Relaxed structures from a DFT study of the etch step (*Ge)(*GeH)Ge(OH)2 + H2O(g) + H2O(g) → (*Ge)Ge(OH)3 + *GeH2 + H2O(g) (H2O breaking the Ge-Ge chain bond, with a second H2O as the proton's relay; once the site has reacted with 1 H2O) on Ge(110), with one H on each top Ge atom

They can include metastable forms, forms that only their symmetry keeps from distorting, and reference structures, such as a clean host or a free molecule. Many lattices were held, and may come from another functional. Learned potentials proposed many of the starting structures, and made any amorphous part.

A slab (60 Ge, 30 H and 4 O atoms), relaxed in r2SCAN+rVV10 with the first 24 atoms held:
94
Lattice="11.9997 0 0 0 11.3135 0 0 0 27.5" pbc="T T F"
H 2 0.518 6
H 6 0.518 6
H 10 0.518 6
H 0 3.724 6
H 4 3.724 6
H 8 3.724 6
H 2 6.175 6
H 6 6.175 6
H 10 6.175 6
H 0 9.381 6
H 4 9.381 6
H 8 9.381 6
Ge 2 1.414 7.253
Ge 6 1.414 7.253
Ge 10 1.414 7.253
Ge 0 2.828 7.253
Ge 4 2.828 7.253
Ge 8 2.828 7.253
Ge 2 7.071 7.253
Ge 6 7.071 7.253
Ge 10 7.071 7.253
Ge 0 8.485 7.253
Ge 4 8.485 7.253
Ge 8 8.485 7.253
Ge 2.01 0 9.225
Ge 0 4.237 9.23
Ge 7.985 4.231 9.239
Ge 2.005 5.642 9.228
Ge 9.996 5.649 9.229
Ge 5.997 5.657 9.238
Ge 0.005 9.919 9.22
Ge 4.005 9.908 9.232
Ge 7.995 9.908 9.234
Ge 9.994 11.312 9.229
Ge 6.001 0.014 9.306
Ge 4.015 4.223 9.257
Ge 2.02 1.394 11.22
Ge 9.991 1.403 11.221
Ge 0.01 2.788 11.197
Ge 1.979 7.07 11.205
Ge 5.996 7.07 11.232
Ge 10.025 7.106 11.191
Ge 0.013 8.522 11.208
Ge 3.99 8.467 11.197
Ge 7.993 8.484 11.214
Ge 4.004 2.832 11.286
Ge 8.003 2.834 11.254
Ge 5.998 1.411 11.399
Ge 10.082 5.657 13.128
Ge 2.005 0.029 13.245
Ge 9.992 0.006 13.228
Ge 0.026 4.201 13.164
Ge 8.049 4.348 13.162
Ge 2.006 5.62 13.157
Ge 5.99 5.672 13.225
Ge 3.91 9.799 13.243
Ge 0.003 9.924 13.219
Ge 4.004 4.232 13.28
Ge 8.058 9.817 13.273
Ge 5.965 11.107 13.408
H 6.735 2.156 14.889
Ge 2.08 1.573 15.14
Ge 8.055 2.923 15.098
Ge 10.093 6.98 15.139
Ge 9.985 1.462 15.177
Ge 11.997 2.81 15.156
Ge 1.92 6.987 15.152
Ge 6.025 7.082 15.232
Ge 3.919 8.332 15.191
Ge 8.117 8.35 15.214
Ge 0.007 8.467 15.163
Ge 3.924 3.198 15.493
H 2.876 4.248 16.013
Ge 5.881 11.286 16.121
H 1.973 0.601 16.377
H 9.98 0.582 16.45
H 7.9 3.731 16.406
H 11.992 3.737 16.397
H 1.831 6.137 16.437
H 10.145 6.05 16.377
H 3.705 9.262 16.416
H 8.395 9.263 16.425
H 6.006 6.15 16.472
H 0.005 9.328 16.451
H 3.635 0.551 16.883
O 7.195 0.899 17.032
O 6.188 9.735 16.996
H 5.223 3.035 17.207
O 4.513 0.447 17.292
H 5.399 9.58 17.533
H 7.623 0.241 17.598
H 6.431 2.126 17.787
H 4.967 1.69 17.945
O 5.557 2.557 18.074

A slab (60 Ge, 30 H and 4 O atoms), relaxed in r2SCAN+rVV10 with the first 24 atoms held:
94
Lattice="11.9997 0 0 0 11.3135 0 0 0 27.5" pbc="T T F"
H 2 0.518 6
H 6 0.518 6
H 10 0.518 6
H 0 3.724 6
H 4 3.724 6
H 8 3.724 6
H 2 6.175 6
H 6 6.175 6
H 10 6.175 6
H 0 9.381 6
H 4 9.381 6
H 8 9.381 6
Ge 2 1.414 7.253
Ge 6 1.414 7.253
Ge 10 1.414 7.253
Ge 0 2.828 7.253
Ge 4 2.828 7.253
Ge 8 2.828 7.253
Ge 2 7.071 7.253
Ge 6 7.071 7.253
Ge 10 7.071 7.253
Ge 0 8.485 7.253
Ge 4 8.485 7.253
Ge 8 8.485 7.253
Ge 4.018 4.225 9.248
Ge 7.985 4.225 9.24
Ge 11.997 4.237 9.228
Ge 2.006 5.64 9.224
Ge 9.991 5.649 9.228
Ge 6.002 5.659 9.242
Ge 0.003 9.926 9.214
Ge 4.013 9.908 9.235
Ge 7.99 9.909 9.238
Ge 2.014 11.311 9.222
Ge 9.99 11.312 9.229
Ge 6.002 0.023 9.317
Ge 2.015 1.392 11.216
Ge 9.987 1.391 11.231
Ge 0.001 2.778 11.186
Ge 1.983 7.095 11.18
Ge 6.006 7.074 11.237
Ge 10.019 7.12 11.176
Ge 0.007 8.526 11.195
Ge 4.001 8.475 11.206
Ge 7.994 8.502 11.231
Ge 4.007 2.82 11.262
Ge 8.003 2.83 11.257
Ge 6.004 1.398 11.427
Ge 0.014 4.219 13.127
Ge 1.97 5.66 13.128
Ge 10.077 5.681 13.113
Ge 3.99 4.314 13.182
Ge 8.071 4.344 13.159
Ge 6.023 5.688 13.242
Ge 11.994 9.894 13.226
Ge 2.004 11.295 13.214
Ge 9.995 11.311 13.245
Ge 3.945 9.795 13.257
Ge 8.04 9.826 13.301
Ge 5.968 11.147 13.486
H 6.868 2.081 14.727
Ge 1.986 1.493 15.121
Ge 8.099 2.921 15.094
Ge 11.994 2.854 15.129
Ge 10.082 6.97 15.142
Ge 10.021 1.471 15.186
Ge 1.933 6.973 15.152
Ge 3.926 8.322 15.206
Ge 8.11 8.346 15.243
Ge 0.007 8.439 15.182
Ge 3.799 3.101 15.258
Ge 6.027 7.066 15.271
H 5.173 2.512 15.528
Ge 5.898 0.077 16.083
H 1.918 0.606 16.403
H 7.836 3.71 16.385
H 0.04 3.763 16.38
H 3.458 4.068 16.396
H 1.873 6.047 16.389
H 10.144 6.013 16.358
H 3.671 9.231 16.437
H 10.062 0.617 16.472
H 6.001 6.109 16.487
H 8.397 9.232 16.469
H 0.004 9.316 16.458
H 3.66 0.399 16.791
O 7.265 0.932 16.883
O 6.143 9.776 16.855
O 4.539 0.611 17.134
H 7.625 0.308 17.529
H 5.407 9.675 17.474
H 6.504 2.626 17.952
H 5.045 2.442 18.214
O 5.741 3.106 18.299

A slab (60 Ge, 30 H and 4 O atoms), relaxed in r2SCAN+rVV10 with the first 24 atoms held:
94
Lattice="11.9997 0 0 0 11.3135 0 0 0 27.5" pbc="T T F"
H 2 0.518 6
H 6 0.518 6
H 10 0.518 6
H 0 3.724 6
H 4 3.724 6
H 8 3.724 6
H 2 6.175 6
H 6 6.175 6
H 10 6.175 6
H 0 9.381 6
H 4 9.381 6
H 8 9.381 6
Ge 2 1.414 7.253
Ge 6 1.414 7.253
Ge 10 1.414 7.253
Ge 0 2.828 7.253
Ge 4 2.828 7.253
Ge 8 2.828 7.253
Ge 2 7.071 7.253
Ge 6 7.071 7.253
Ge 10 7.071 7.253
Ge 0 8.485 7.253
Ge 4 8.485 7.253
Ge 8 8.485 7.253
Ge 2.009 0.004 9.236
Ge 6 0 9.248
Ge 4 4.238 9.246
Ge 7.993 4.242 9.238
Ge 11.996 4.237 9.232
Ge 1.995 5.651 9.231
Ge 5.995 5.66 9.238
Ge 10 5.658 9.237
Ge 0.014 9.91 9.227
Ge 4 9.895 9.25
Ge 7.996 9.902 9.234
Ge 10 11.303 9.232
Ge 2.003 1.396 11.246
Ge 9.994 1.392 11.229
Ge 4 2.811 11.241
Ge 8.005 2.814 11.228
Ge 11.991 2.804 11.214
Ge 1.994 7.058 11.224
Ge 5.986 7.081 11.227
Ge 10.024 7.124 11.193
Ge 0.019 8.525 11.232
Ge 7.995 8.493 11.229
Ge 5.995 1.397 11.27
Ge 3.98 8.485 11.257
Ge 8.066 4.323 13.14
Ge 4.037 4.21 13.243
Ge 11.981 4.227 13.185
Ge 1.997 5.587 13.178
Ge 6.023 5.648 13.2
Ge 10.047 5.728 13.169
Ge 11.998 9.934 13.245
Ge 5.982 11.239 13.247
Ge 2.012 0.015 13.272
Ge 9.97 0.019 13.259
Ge 3.962 9.828 13.314
Ge 8.004 9.874 13.252
Ge 1.959 1.467 15.238
Ge 9.95 1.471 15.229
Ge 11.966 2.836 15.176
Ge 1.947 6.962 15.156
Ge 6.003 7.019 15.205
Ge 10.028 7.103 15.191
Ge 7.99 8.43 15.219
Ge 0.031 8.465 15.185
Ge 3.97 2.857 15.287
Ge 8.312 3.26 15.287
Ge 3.945 8.312 15.262
Ge 5.566 0.993 15.418
H 6.869 3.05 15.789
O 4.542 11.075 16.214
H 8.891 4.312 16.259
H 11.954 3.769 16.413
H 1.867 6.055 16.41
H 6.063 6.075 16.437
H 10.082 6.196 16.442
H 1.856 0.578 16.494
H 9.94 0.611 16.511
H 3.996 3.789 16.514
H 0.082 9.334 16.467
H 7.985 9.331 16.484
O 6.964 0.876 16.611
H 3.836 8.956 16.65
H 6.875 11.302 16.989
H 4.216 0.142 17.061
H 6.655 2.04 17.928
H 6.253 3.487 18.296
O 3.887 1.261 18.432
H 4.688 1.803 18.628
O 6.24 2.586 18.634
H 3.557 0.956 19.281

A slab (60 Ge, 30 H and 4 O atoms), relaxed in r2SCAN+rVV10 with the first 24 atoms held:
94
Lattice="11.9997 0 0 0 11.3135 0 0 0 27.5" pbc="T T F"
H 2 0.518 6
H 6 0.518 6
H 10 0.518 6
H 0 3.724 6
H 4 3.724 6
H 8 3.724 6
H 2 6.175 6
H 6 6.175 6
H 10 6.175 6
H 0 9.381 6
H 4 9.381 6
H 8 9.381 6
Ge 2 1.414 7.253
Ge 6 1.414 7.253
Ge 10 1.414 7.253
Ge 0 2.828 7.253
Ge 4 2.828 7.253
Ge 8 2.828 7.253
Ge 2 7.071 7.253
Ge 6 7.071 7.253
Ge 10 7.071 7.253
Ge 0 8.485 7.253
Ge 4 8.485 7.253
Ge 8 8.485 7.253
Ge 2.013 0.007 9.237
Ge 4.003 4.231 9.25
Ge 7.991 4.24 9.233
Ge 11.998 4.239 9.232
Ge 2.002 5.649 9.23
Ge 5.993 5.659 9.239
Ge 9.997 5.657 9.234
Ge 0.018 9.915 9.223
Ge 7.991 9.905 9.232
Ge 9.999 11.299 9.227
Ge 6 0.01 9.265
Ge 4.003 9.898 9.251
Ge 9.992 1.387 11.221
Ge 3.999 2.804 11.249
Ge 8.006 2.82 11.224
Ge 11.989 2.797 11.208
Ge 1.998 7.058 11.221
Ge 5.98 7.081 11.229
Ge 10.024 7.144 11.173
Ge 0.026 8.523 11.22
Ge 7.984 8.499 11.228
Ge 1.999 1.388 11.256
Ge 5.997 1.395 11.311
Ge 3.98 8.494 11.264
Ge 8.111 4.367 13.102
Ge 10.077 5.758 13.142
Ge 4.036 4.207 13.246
Ge 11.979 4.228 13.17
Ge 1.999 5.583 13.172
Ge 6.031 5.643 13.199
Ge 11.993 9.901 13.249
Ge 9.977 11.309 13.239
Ge 1.992 0 13.284
Ge 3.964 9.841 13.325
Ge 7.989 9.879 13.255
Ge 5.973 11.264 13.332
H 6.724 2.597 14.952
Ge 8.178 3.098 15.134
Ge 1.901 1.474 15.234
Ge 9.936 1.45 15.196
Ge 11.918 2.851 15.169
Ge 1.94 6.943 15.157
Ge 6.004 7.014 15.204
Ge 10.013 7.073 15.191
Ge 3.937 8.293 15.245
Ge 0.019 8.438 15.204
Ge 7.993 8.427 15.213
Ge 3.91 2.849 15.284
Ge 5.562 1.051 15.52
O 4.51 11.095 16.295
H 11.906 3.778 16.411
H 8.18 3.982 16.394
H 1.878 6.032 16.409
H 6.056 6.081 16.443
H 10.027 6.106 16.401
H 1.811 0.604 16.508
H 9.896 0.611 16.49
H 3.902 3.788 16.51
H 0.079 9.318 16.477
H 8.001 9.334 16.473
H 3.816 8.931 16.639
O 6.864 1.113 16.768
H 4.045 0.16 17.073
H 6.751 0.375 17.392
H 5.469 10.118 17.511
O 5.964 10.139 18.359
H 6.38 9.278 18.459
O 3.777 0.507 18.868
H 4.539 11.264 19.104
H 3.993 1.386 19.195

A slab (60 Ge, 30 H and 4 O atoms), relaxed in r2SCAN+rVV10 with the first 24 atoms held:
94
Lattice="11.9997 0 0 0 11.3135 0 0 0 27.5" pbc="T T F"
H 2 0.518 6
H 6 0.518 6
H 10 0.518 6
H 0 3.724 6
H 4 3.724 6
H 8 3.724 6
H 2 6.175 6
H 6 6.175 6
H 10 6.175 6
H 0 9.381 6
H 4 9.381 6
H 8 9.381 6
Ge 2 1.414 7.253
Ge 6 1.414 7.253
Ge 10 1.414 7.253
Ge 0 2.828 7.253
Ge 4 2.828 7.253
Ge 8 2.828 7.253
Ge 2 7.071 7.253
Ge 6 7.071 7.253
Ge 10 7.071 7.253
Ge 0 8.485 7.253
Ge 4 8.485 7.253
Ge 8 8.485 7.253
Ge 2.009 0.007 9.239
Ge 4.001 4.237 9.246
Ge 7.993 4.242 9.239
Ge 11.997 4.238 9.231
Ge 1.997 5.652 9.231
Ge 5.995 5.659 9.238
Ge 10.001 5.658 9.237
Ge 0.014 9.91 9.227
Ge 3.998 9.896 9.25
Ge 7.995 9.905 9.231
Ge 10 11.301 9.228
Ge 5.998 0.002 9.25
Ge 9.998 1.391 11.223
Ge 3.999 2.813 11.245
Ge 8.005 2.808 11.226
Ge 11.994 2.806 11.213
Ge 1.993 7.062 11.222
Ge 5.985 7.084 11.222
Ge 10.02 7.128 11.191
Ge 0.018 8.526 11.232
Ge 7.993 8.495 11.223
Ge 2.004 1.394 11.255
Ge 5.993 1.396 11.276
Ge 3.978 8.489 11.26
Ge 8.054 4.328 13.13
Ge 9.973 0.004 13.241
Ge 4.031 4.223 13.24
Ge 11.974 4.243 13.173
Ge 1.994 5.6 13.18
Ge 6.016 5.658 13.197
Ge 10.039 5.737 13.167
Ge 0.009 9.934 13.248
Ge 2.016 0.021 13.29
Ge 3.965 9.826 13.324
Ge 8.005 9.86 13.255
Ge 5.99 11.233 13.251
Ge 9.974 1.488 15.185
Ge 11.98 2.862 15.166
Ge 1.956 6.97 15.163
Ge 6.017 7.014 15.208
Ge 10.032 7.108 15.191
Ge 7.996 8.434 15.232
Ge 0.037 8.468 15.188
Ge 1.963 1.484 15.255
Ge 3.981 2.872 15.284
Ge 8.322 3.285 15.284
Ge 3.965 8.31 15.276
Ge 5.518 0.954 15.431
H 6.929 3.027 15.89
O 4.331 11.106 16.059
H 8.96 4.312 16.24
H 11.917 3.785 16.408
H 1.863 6.054 16.41
H 6.078 6.06 16.432
H 10.094 6.195 16.438
H 1.811 0.639 16.532
H 9.919 0.628 16.479
H 7.647 0.928 16.496
H 4.003 3.809 16.511
H 0.084 9.34 16.467
H 7.984 9.346 16.482
H 3.877 8.923 16.681
O 6.743 0.71 16.761
H 4.105 11.27 17.01
H 6.259 1.663 18.152
O 3.688 0.409 18.615
H 5.606 2.999 18.583
H 4.393 1.056 18.859
O 5.771 2.101 18.886
H 3.741 11.019 19.268

A slab (60 Ge, 30 H and 4 O atoms), relaxed in r2SCAN+rVV10 with the first 24 atoms held:
94
Lattice="11.9997 0 0 0 11.3135 0 0 0 27.5" pbc="T T F"
H 2 0.518 6
H 6 0.518 6
H 10 0.518 6
H 0 3.724 6
H 4 3.724 6
H 8 3.724 6
H 2 6.175 6
H 6 6.175 6
H 10 6.175 6
H 0 9.381 6
H 4 9.381 6
H 8 9.381 6
Ge 2 1.414 7.253
Ge 6 1.414 7.253
Ge 10 1.414 7.253
Ge 0 2.828 7.253
Ge 4 2.828 7.253
Ge 8 2.828 7.253
Ge 2 7.071 7.253
Ge 6 7.071 7.253
Ge 10 7.071 7.253
Ge 0 8.485 7.253
Ge 4 8.485 7.253
Ge 8 8.485 7.253
Ge 2.011 0.005 9.23
Ge 4.003 4.232 9.248
Ge 7.989 4.237 9.232
Ge 11.993 4.237 9.231
Ge 1.997 5.643 9.227
Ge 5.994 5.659 9.238
Ge 9.994 5.656 9.234
Ge 0.016 9.915 9.223
Ge 4.005 9.904 9.243
Ge 7.99 9.905 9.236
Ge 9.998 11.301 9.229
Ge 6.003 0.016 9.271
Ge 2.001 1.395 11.238
Ge 9.989 1.391 11.226
Ge 4.004 2.805 11.247
Ge 8.005 2.826 11.23
Ge 11.989 2.8 11.21
Ge 1.996 7.05 11.218
Ge 5.985 7.082 11.225
Ge 10.021 7.143 11.173
Ge 0.025 8.518 11.216
Ge 3.977 8.48 11.234
Ge 7.987 8.505 11.236
Ge 5.998 1.391 11.329
Ge 8.115 4.385 13.102
Ge 4.045 4.203 13.245
Ge 11.988 4.241 13.169
Ge 2.012 5.589 13.18
Ge 6.031 5.65 13.197
Ge 10.083 5.77 13.151
Ge 11.982 9.895 13.245
Ge 1.985 11.303 13.248
Ge 9.969 11.308 13.243
Ge 3.95 9.815 13.286
Ge 7.982 9.871 13.275
Ge 5.946 11.233 13.339
H 6.78 2.39 14.707
Ge 8.14 3.035 15.079
Ge 1.912 1.497 15.173
Ge 9.951 1.452 15.2
Ge 11.921 2.861 15.167
Ge 1.949 6.956 15.166
Ge 6.01 7.017 15.203
Ge 10.011 7.081 15.203
Ge 3.949 8.3 15.228
Ge 0.021 8.441 15.207
Ge 7.991 8.432 15.244
Ge 3.942 2.843 15.283
Ge 5.546 0.997 15.549
H 1.847 0.595 16.444
H 7.926 3.833 16.381
H 11.951 3.766 16.423
H 1.89 6.043 16.417
H 6.03 6.075 16.433
H 10.042 6.098 16.4
H 9.915 0.621 16.498
H 3.886 3.761 16.519
H 0.085 9.332 16.473
H 7.982 9.329 16.503
H 3.638 11.242 16.48
H 3.863 9.029 16.577
O 4.592 11.193 16.625
O 6.963 1.028 16.661
H 6.804 0.404 17.418
H 6.544 2.312 18.033
H 5.368 10.896 18.397
O 6.077 2.566 18.849
O 6.19 11.018 18.901
H 6.499 3.374 19.155
H 6.076 0.575 19.315

A slab (60 Ge, 28 H and 3 O atoms), relaxed in r2SCAN+rVV10 with the first 24 atoms held:
91
Lattice="11.9997 0 0 0 11.3135 0 0 0 27.5" pbc="T T F"
H 2 0.518 6
H 6 0.518 6
H 10 0.518 6
H 0 3.724 6
H 4 3.724 6
H 8 3.724 6
H 2 6.175 6
H 6 6.175 6
H 10 6.175 6
H 0 9.381 6
H 4 9.381 6
H 8 9.381 6
Ge 2 1.414 7.253
Ge 6 1.414 7.253
Ge 10 1.414 7.253
Ge 0 2.828 7.253
Ge 4 2.828 7.253
Ge 8 2.828 7.253
Ge 2 7.071 7.253
Ge 6 7.071 7.253
Ge 10 7.071 7.253
Ge 0 8.485 7.253
Ge 4 8.485 7.253
Ge 8 8.485 7.253
Ge 9.983 0.002 9.23
Ge 0 4.236 9.226
Ge 4.016 4.232 9.233
Ge 2.004 5.648 9.224
Ge 9.996 5.643 9.226
Ge 6.005 5.66 9.241
Ge 4.012 9.908 9.238
Ge 7.991 9.906 9.237
Ge 11.99 9.927 9.214
Ge 2.009 11.306 9.225
Ge 6.001 0.019 9.305
Ge 7.988 4.223 9.255
Ge 2.016 1.392 11.22
Ge 9.988 1.384 11.242
Ge 0 2.775 11.182
Ge 4 2.83 11.237
Ge 1.978 7.133 11.159
Ge 6.013 7.078 11.235
Ge 10.019 7.088 11.189
Ge 4.012 8.494 11.228
Ge 8.014 8.486 11.222
Ge 11.987 8.537 11.203
Ge 8.001 2.817 11.277
Ge 6.002 1.401 11.399
Ge 0.005 4.213 13.12
Ge 3.927 4.365 13.12
Ge 10.037 5.641 13.133
Ge 1.919 5.692 13.083
Ge 2.019 0.001 13.234
Ge 8.015 4.287 13.221
Ge 5.988 5.678 13.232
Ge 0.008 9.913 13.233
Ge 10 0.009 13.274
Ge 3.968 9.828 13.287
Ge 8.063 9.807 13.283
Ge 6.03 11.165 13.433
H 5.215 2.172 14.644
Ge 3.954 2.938 15.04
Ge 0.068 2.86 15.121
Ge 1.919 6.959 15.12
Ge 10.081 6.976 15.142
Ge 2.046 1.475 15.173
Ge 10.085 1.48 15.227
Ge 3.89 8.335 15.225
Ge 8.075 8.306 15.223
Ge 0.005 8.441 15.172
Ge 8.301 3.126 15.338
Ge 5.976 7.055 15.254
H 6.912 2.628 15.769
Ge 6.172 0.156 15.965
H 4.219 3.723 16.332
H 1.864 6 16.335
H 0.07 3.793 16.358
H 8.704 4.183 16.389
H 10.174 6.068 16.391
H 2.06 0.63 16.466
H 10.287 0.635 16.5
H 5.98 6.096 16.471
H 8.285 9.141 16.504
H 3.54 9.17 16.48
H 0.008 9.303 16.46
O 7.77 0.493 16.702
O 5.89 9.849 16.69
O 4.992 1.059 16.979
H 8.027 10.997 17.166
H 5.156 9.951 17.31
H 5.435 1.794 17.422

A slab (60 Ge, 28 H and 3 O atoms), relaxed in r2SCAN+rVV10 with the first 24 atoms held:
91
Lattice="11.9997 0 0 0 11.3135 0 0 0 27.5" pbc="T T F"
H 2 0.518 6
H 6 0.518 6
H 10 0.518 6
H 0 3.724 6
H 4 3.724 6
H 8 3.724 6
H 2 6.175 6
H 6 6.175 6
H 10 6.175 6
H 0 9.381 6
H 4 9.381 6
H 8 9.381 6
Ge 2 1.414 7.253
Ge 6 1.414 7.253
Ge 10 1.414 7.253
Ge 0 2.828 7.253
Ge 4 2.828 7.253
Ge 8 2.828 7.253
Ge 2 7.071 7.253
Ge 6 7.071 7.253
Ge 10 7.071 7.253
Ge 0 8.485 7.253
Ge 4 8.485 7.253
Ge 8 8.485 7.253
Ge 9.986 0.002 9.231
Ge -0.001 4.236 9.225
Ge 4.015 4.23 9.238
Ge 2.003 5.646 9.225
Ge 9.996 5.644 9.228
Ge 6.003 5.658 9.24
Ge 4.011 9.908 9.234
Ge 7.991 9.908 9.235
Ge 11.995 9.926 9.215
Ge 2.01 11.31 9.226
Ge 5.999 0.02 9.309
Ge 7.987 4.224 9.253
Ge 2.014 1.396 11.22
Ge 9.987 1.391 11.239
Ge -0.001 2.781 11.184
Ge 1.98 7.118 11.169
Ge 6.011 7.077 11.231
Ge 10.024 7.096 11.188
Ge 4.008 8.485 11.212
Ge 8.012 8.485 11.215
Ge 11.996 8.538 11.206
Ge 3.996 2.834 11.252
Ge 7.995 2.815 11.272
Ge 5.993 1.4 11.41
Ge 0.005 4.215 13.127
Ge 10.041 5.649 13.131
Ge 1.932 5.683 13.105
Ge 2.021 0.005 13.232
Ge 3.938 4.345 13.158
Ge 8.01 4.304 13.198
Ge 5.984 5.686 13.235
Ge 0.007 9.925 13.23
Ge 9.992 0.014 13.266
Ge 3.955 9.811 13.264
Ge 8.06 9.811 13.27
Ge 6.012 11.14 13.439
H 5.257 2.215 14.822
Ge 0.054 2.847 15.121
Ge 3.951 2.953 15.117
Ge 1.923 6.976 15.132
Ge 10.09 6.989 15.137
Ge 2.044 1.476 15.173
Ge 10.058 1.482 15.22
Ge 8.087 8.322 15.207
Ge 3.896 8.352 15.221
Ge 0.01 8.458 15.17
Ge 8.336 3.197 15.329
Ge 5.982 7.075 15.25
H 6.972 2.811 15.927
Ge 6.061 0.082 15.993
H 8.895 4.271 16.289
H 0.054 3.779 16.359
H 4.109 3.776 16.397
H 1.864 6.027 16.354
H 10.189 6.1 16.398
H 3.607 9.249 16.439
H 2.006 0.617 16.457
H 10.183 0.635 16.499
H 5.99 6.121 16.472
H 8.339 9.201 16.456
H 0.01 9.318 16.458
O 7.618 0.458 16.805
O 5.859 9.793 16.797
O 4.812 0.995 16.909
H 7.534 1.287 17.291
H 6.672 9.681 17.31
H 4.475 0.383 17.577

A slab (60 Ge, 28 H and 3 O atoms), relaxed in r2SCAN+rVV10 with the first 24 atoms held:
91
Lattice="11.9997 0 0 0 11.3135 0 0 0 27.5" pbc="T T F"
H 2 0.518 6
H 6 0.518 6
H 10 0.518 6
H 0 3.724 6
H 4 3.724 6
H 8 3.724 6
H 2 6.175 6
H 6 6.175 6
H 10 6.175 6
H 0 9.381 6
H 4 9.381 6
H 8 9.381 6
Ge 2 1.414 7.253
Ge 6 1.414 7.253
Ge 10 1.414 7.253
Ge 0 2.828 7.253
Ge 4 2.828 7.253
Ge 8 2.828 7.253
Ge 2 7.071 7.253
Ge 6 7.071 7.253
Ge 10 7.071 7.253
Ge 0 8.485 7.253
Ge 4 8.485 7.253
Ge 8 8.485 7.253
Ge 9.986 0.003 9.231
Ge 0.001 4.235 9.225
Ge 4.017 4.228 9.241
Ge 2.005 5.646 9.226
Ge 9.996 5.641 9.225
Ge 6.003 5.659 9.24
Ge 4.009 9.91 9.235
Ge 7.99 9.911 9.233
Ge 11.994 9.926 9.214
Ge 2.009 11.31 9.226
Ge 5.998 0.022 9.312
Ge 7.986 4.223 9.254
Ge 2.013 1.393 11.222
Ge 9.986 1.39 11.24
Ge 0 2.781 11.183
Ge 1.979 7.12 11.17
Ge 6.004 7.079 11.231
Ge 10.02 7.098 11.179
Ge 4.004 8.492 11.218
Ge 8.008 8.485 11.209
Ge 11.993 8.537 11.203
Ge 3.997 2.83 11.256
Ge 7.997 2.82 11.277
Ge 5.998 1.4 11.421
Ge 0.004 4.221 13.12
Ge 1.934 5.687 13.108
Ge 10.04 5.65 13.118
Ge 2.01 0.007 13.239
Ge 3.932 4.336 13.165
Ge 8.021 4.298 13.212
Ge 5.984 5.67 13.22
Ge 0.001 9.92 13.23
Ge 9.992 0.018 13.272
Ge 3.951 9.819 13.274
Ge 8.062 9.813 13.261
Ge 6.014 11.135 13.46
H 5.196 2.138 14.771
Ge 0.021 2.861 15.114
Ge 3.93 2.924 15.11
Ge 1.929 6.978 15.138
Ge 10.106 6.967 15.139
Ge 2.001 1.48 15.179
Ge 10.029 1.493 15.222
Ge 5.972 7.055 15.233
Ge 8.094 8.284 15.167
Ge 3.899 8.359 15.23
Ge 0.011 8.456 15.174
Ge 8.269 3.164 15.343
H 6.871 2.764 15.816
Ge 6.066 0.067 16.017
H 8.776 4.225 16.343
H 4.149 3.723 16.395
H 0.029 3.795 16.351
H 1.867 6.028 16.359
H 10.178 6.071 16.395
H 8.3 9.155 16.445
H 1.953 0.623 16.463
H 10.212 0.64 16.493
H 5.994 6.113 16.463
H 3.637 9.242 16.462
H 11.996 9.314 16.463
O 7.645 0.591 16.692
O 4.744 0.927 16.867
H 6.726 9.396 17.011
O 5.878 9.861 16.971
H 7.754 0.174 17.556
H 4.478 0.356 17.601

A slab (60 Ge, 28 H and 3 O atoms), relaxed in r2SCAN+rVV10 with the first 24 atoms held:
91
Lattice="11.9997 0 0 0 11.3135 0 0 0 27.5" pbc="T T F"
H 2 0.518 6
H 6 0.518 6
H 10 0.518 6
H 0 3.724 6
H 4 3.724 6
H 8 3.724 6
H 2 6.175 6
H 6 6.175 6
H 10 6.175 6
H 0 9.381 6
H 4 9.381 6
H 8 9.381 6
Ge 2 1.414 7.253
Ge 6 1.414 7.253
Ge 10 1.414 7.253
Ge 0 2.828 7.253
Ge 4 2.828 7.253
Ge 8 2.828 7.253
Ge 2 7.071 7.253
Ge 6 7.071 7.253
Ge 10 7.071 7.253
Ge 0 8.485 7.253
Ge 4 8.485 7.253
Ge 8 8.485 7.253
Ge 9.988 -0.001 9.228
Ge 7.983 4.224 9.242
Ge 11.994 4.238 9.224
Ge 2.002 5.639 9.222
Ge 9.99 5.649 9.228
Ge 6 5.657 9.24
Ge 0.001 9.926 9.213
Ge 4.012 9.907 9.233
Ge 7.99 9.909 9.236
Ge 2.014 11.311 9.222
Ge 6.002 0.024 9.315
Ge 4.015 4.224 9.251
Ge 2.011 1.396 11.217
Ge 9.98 1.397 11.226
Ge 11.996 2.782 11.183
Ge 1.978 7.094 11.176
Ge 6.001 7.073 11.234
Ge 10.016 7.118 11.177
Ge 0.004 8.529 11.197
Ge 3.996 8.473 11.203
Ge 7.992 8.5 11.226
Ge 4.005 2.819 11.271
Ge 7.994 2.833 11.262
Ge 5.999 1.394 11.43
Ge 0.009 4.218 13.128
Ge 1.969 5.653 13.122
Ge 10.071 5.681 13.116
Ge 9.987 0.007 13.24
Ge 3.989 4.306 13.2
Ge 8.066 4.341 13.173
Ge 6.018 5.686 13.24
Ge 3.938 9.801 13.249
Ge 11.989 9.91 13.221
Ge 2.004 11.309 13.22
Ge 8.038 9.827 13.287
Ge 5.966 11.142 13.485
H 6.843 2.073 14.712
Ge 1.989 1.495 15.142
Ge 8.072 2.907 15.108
Ge 11.987 2.852 15.129
Ge 1.921 6.977 15.138
Ge 10.079 6.979 15.14
Ge 10.009 1.471 15.191
Ge 3.912 8.327 15.194
Ge 0.003 8.45 15.17
Ge 8.109 8.357 15.232
Ge 3.774 3.136 15.308
Ge 6.022 7.087 15.252
H 5.158 2.675 15.735
Ge 5.905 0.05 16.073
H 1.899 0.603 16.416
H 7.796 3.685 16.403
H 0.027 3.769 16.375
H 3.289 4.149 16.354
H 10.14 6.027 16.36
H 1.844 6.069 16.386
H 3.652 9.231 16.431
H 10.06 0.613 16.472
H 6 6.142 16.48
H 8.382 9.249 16.456
H 0.025 9.319 16.451
H 3.674 0.287 16.778
O 7.282 0.905 16.828
O 6.127 9.752 16.87
O 4.533 0.612 17.077
H 5.357 9.647 17.444
H 7.534 0.379 17.599
